crystal & system & method & remark & ¹⁷O quadrupole coupling constant (C_Q) [MHz] & electric field gradient asymmetry parameter \\
\hline
a-InGaZnO₄ (cooling rate 3 K/ps) & O atom (bonded to 4 Zn; 3.04 Å from the defect) at interstitial H (charge -1; as H on metal; nearest metals Zn at 1.6 Å, Zn at 1.7 Å, Ga at 2.7 Å, In at 2.9 Å and In at 3.3 Å) & DFT (r2SCAN) & such values missed their lab check; a learned potential made the glass; usually not the lowest form at this charge & 1.15 & 0.68 \\